Computed values

wurtzite aluminum nitride (space group P63mc, no. 186), pair made of a scandium substitutional on aluminum and the nitrogen self-interstitial (Sc_Al–N_i), charge 0, spin 1/2, about Cs symmetry, nucleus: N with 1 N at 1.34 Å, 2 Al at 1.81 to 2.03 Å and 1 Sc at 2.08 Å, part of the defect and with the most spin, mean of 2 alike by r²SCAN on HSE06 geometries (remark: in a test radical the isotropic part was over 25% off the all-electron value) => a_iso(¹⁴N) 27.3 MHz, ¹⁴N dipolar HFCC A_dip (A∥ = A_iso + 2A_dip) 21.9 MHz